Calculated properties

Calculations on Tl4CuO2I2 [Fmmm] with r2SCAN+rVV10 yield a magnetic moment per atom of 0.00 μ_B/atom.